{"formula": "amorphous InGaZnO₄ quenched at 3 K/ps", "case": "O atom (bonded to 1 In and 2 Ga; 3.30 Å from the defect) at an O vacancy (charge 0; the missing O was bonded to 2 In and 1 Ga; nearest metals Ga at 1.6 Å, In at 1.8 Å, In at 2.4 Å, Ga at 3.3 Å and Zn at 3.4 Å)", "xc": "DFT-r2SCAN", "remark": "not checked against measurements; a learned potential made the glass; with the core hole its sign may differ", "initial-state O 1s core-level shift (CLS) from the mean O binding energy in the defect-free film [eV]": 0.10, "initial-state O 1s core-level binding energy shift relative to the same atom in the defect-free structure [eV]": -0.02}
{"formula": "amorphous Ga-Zn mixed oxide with a molar Ga-to-Zn ratio of 2:1", "case": "O atom (of a hydroxyl; neighbours Ga at 1.98 Å (which has 4 O), Zn at 2.04 Å (4 O), Zn at 2.05 Å (4 O); H at 0.974 Å; 0.97 Å from the defect) at an O vacancy holding two H (charge +2; as one H on metal and a hydroxyl; the missing O was bonded to 3 Ga; nearest metals Ga at 1.6 Å, Ga at 2.0 Å, Ga at 2.3 Å, Zn at 3.1 Å and Ga at 3.2 Å)", "xc": "DFT-r2SCAN", "remark": "not checked against measurements; a learned potential made the glass; without the cell's charged background, about 0.2 eV higher per unit of positive charge; with the core hole its sign may differ", "initial-state O 1s core-level shift (CLS) from the mean O binding energy in the defect-free film [eV]": 1.43, "initial-state O 1s core-level binding energy shift relative to the same atom in the defect-free structure [eV]": 2.04}
{"formula": "amorphous In-Zn mixed oxide with a molar In-to-Zn ratio of 1:3", "case": "O atom (bonded to 4 Zn; 2.49 Å from the defect) at an O vacancy (charge +2; the missing O was bonded to 1 In and 3 Zn; nearest metals Zn at 1.7 Å, In at 2.0 Å, Zn at 2.6 Å, Zn at 3.1 Å and Zn at 3.2 Å)", "xc": "DFT-r2SCAN", "remark": "not checked against measurements; a learned potential made the glass; without the cell's charged background, about 0.2 eV higher per unit of positive charge; with the core hole its sign may differ", "initial-state O 1s core-level shift (CLS) from the mean O binding energy in the defect-free film [eV]": 0.25, "initial-state O 1s core-level binding energy shift relative to the same atom in the defect-free structure [eV]": 0.22}
{"formula": "amorphous oxide with a metal composition of In:Ga:Zn = 2:1:1", "case": "O atom (bonded to 3 In and 1 Ga; 2.61 Å from the defect) at interstitial H (charge -1; as H on metal; nearest metals In at 1.8 Å, In at 1.9 Å, Ga at 2.8 Å, In at 3.4 Å and Ga at 3.5 Å)", "xc": "DFT-r2SCAN", "remark": "not checked against measurements; a learned potential made the glass; usually not the lowest form at this charge; without the cell's charged background, about 0.2 eV higher per unit of positive charge; with the core hole its sign may differ", "initial-state O 1s core-level shift (CLS) from the mean O binding energy in the defect-free film [eV]": 0.42, "initial-state O 1s core-level binding energy shift relative to the same atom in the defect-free structure [eV]": -0.01}
{"formula": "amorphous oxide with a metal composition of In:Ga:Zn = 1:1:2", "case": "O atom (neighbours Ga at 1.84 Å (which has 4 O), Zn at 1.91 Å (4 O), In at 2.12 Å (5 O)), defect-free, quenched sample 3", "xc": "DFT-r2SCAN", "remark": "not checked against measurements; a learned potential made the glass", "initial-state O 1s core-level shift (CLS) from the mean O binding energy in the defect-free film [eV]": -0.76}
{"formula": "amorphous In-Ga mixed oxide with a molar In-to-Ga ratio of 1:1", "case": "O atom (bonded to 3 In and 1 Ga; 2.67 Å from the defect) at an O vacancy (charge 0; the missing O was bonded to 1 In and 3 Ga; nearest metals In at 1.5 Å, Ga at 1.6 Å, Ga at 2.7 Å, Ga at 2.7 Å and Ga at 3.1 Å)", "xc": "DFT-r2SCAN", "remark": "not checked against measurements; a learned potential made the glass; includes a lasting rearrangement of the glass; with the core hole its sign may differ", "initial-state O 1s core-level shift (CLS) from the mean O binding energy in the defect-free film [eV]": 0.45, "initial-state O 1s core-level binding energy shift relative to the same atom in the defect-free structure [eV]": 0.22}
{"formula": "amorphous In₂O₃ (a-In₂O₃)", "case": "O atom (bonded to 4 In; 2.70 Å from the defect) at interstitial H (charge -1; as H on metal; nearest metals In at 1.8 Å, In at 2.2 Å, In at 2.8 Å, In at 3.4 Å and In at 3.5 Å)", "xc": "DFT-r2SCAN", "remark": "not checked against measurements; a learned potential made the glass; usually not the lowest form at this charge; without the cell's charged background, about 0.2 eV higher per unit of positive charge; with the core hole its sign may differ", "initial-state O 1s core-level shift (CLS) from the mean O binding energy in the defect-free film [eV]": -0.03, "initial-state O 1s core-level binding energy shift relative to the same atom in the defect-free structure [eV]": -0.15}
{"formula": "amorphous In-Ga-Zn oxide (In:Ga:Zn = 1:2:1)", "case": "O atom (bonded to 1 In, 1 Ga and 1 Zn; 3.28 Å from the defect) at an O vacancy holding one H (charge -1; as H on metal; the missing O was bonded to 1 In, 2 Ga and 1 Zn; nearest metals Ga at 1.8 Å, In at 2.0 Å, In at 2.2 Å, Zn at 2.5 Å and In at 3.2 Å)", "xc": "DFT-r2SCAN", "remark": "not checked against measurements; a learned potential made the glass; the structure isn't a minimum in HSE06; metals trap two of the electrons, and in HSE06 such forms are almost never as stable as charge +1; without the cell's charged background, about 0.2 eV higher per unit of positive charge; with the core hole its sign may differ", "initial-state O 1s core-level shift (CLS) from the mean O binding energy in the defect-free film [eV]": 0.04, "initial-state O 1s core-level binding energy shift relative to the same atom in the defect-free structure [eV]": -0.12}
{"formula": "amorphous oxide with a metal composition of In:Ga:Zn = 5:1:3", "case": "O atom (bonded to 1 In and 3 Zn; to 2 In and 2 Zn without the defect; 3.04 Å from the defect) at interstitial H (charge -1; as a hydroxyl; nearest metals Zn at 2.4 Å, In at 2.5 Å, In at 2.6 Å, In at 2.9 Å and In at 3.1 Å)", "xc": "DFT-r2SCAN", "remark": "not checked against measurements; a learned potential made the glass; it may ionize in a larger cell; metals trap two of the electrons, and in HSE06 such forms are almost never as stable as charge +1; includes a lasting rearrangement of the glass; without the cell's charged background, about 0.2 eV higher per unit of positive charge; with the core hole its sign may differ", "initial-state O 1s core-level shift (CLS) from the mean O binding energy in the defect-free film [eV]": -0.34, "initial-state O 1s core-level binding energy shift relative to the same atom in the defect-free structure [eV]": 0.06}
{"formula": "amorphous In-Ga mixed oxide with a molar In-to-Ga ratio of 3:1", "case": "O atom (bonded to 3 In; 2.88 Å from the defect) at an O vacancy (charge 0; the missing O was bonded to 3 In; nearest metals In at 1.7 Å, In at 2.0 Å, In at 2.1 Å, In at 3.7 Å and In at 3.7 Å)", "xc": "DFT-r2SCAN", "remark": "not checked against measurements; a learned potential made the glass; the structure isn't a minimum in HSE06; it may ionize in a larger cell; with the core hole its sign may differ", "initial-state O 1s core-level shift (CLS) from the mean O binding energy in the defect-free film [eV]": 0.00, "initial-state O 1s core-level binding energy shift relative to the same atom in the defect-free structure [eV]": 0.17}
{"formula": "amorphous Ga₂O₃ (a-Ga₂O₃)", "case": "O atom (bonded to 3 Ga; 2.84 Å from the defect) at an O vacancy holding one H (charge -1; as H on metal; the missing O was bonded to 4 Ga; nearest metals Ga at 1.2 Å, Ga at 1.5 Å, Ga at 3.2 Å, Ga at 3.4 Å and Ga at 3.4 Å)", "xc": "DFT-r2SCAN", "remark": "not checked against measurements; a learned potential made the glass; metals trap two of the electrons, and in HSE06 such forms are almost never as stable as charge +1; without the cell's charged background, about 0.2 eV higher per unit of positive charge; with the core hole its sign may differ", "initial-state O 1s core-level shift (CLS) from the mean O binding energy in the defect-free film [eV]": 0.29, "initial-state O 1s core-level binding energy shift relative to the same atom in the defect-free structure [eV]": -0.12}
{"formula": "amorphous oxide with a metal composition of In:Ga:Zn = 3:1:1", "case": "O atom (bonded to 2 In and 2 Zn; 2.54 Å from the defect) at an O vacancy (charge 0; the missing O was bonded to 2 In and 1 Zn; nearest metals In at 2.0 Å, Zn at 2.1 Å, In at 2.6 Å, In at 2.7 Å and Ga at 3.4 Å)", "xc": "DFT-r2SCAN", "remark": "not checked against measurements; a learned potential made the glass; it may ionize in a larger cell; with the core hole its sign may differ", "initial-state O 1s core-level shift (CLS) from the mean O binding energy in the defect-free film [eV]": 0.71, "initial-state O 1s core-level binding energy shift relative to the same atom in the defect-free structure [eV]": 0.25}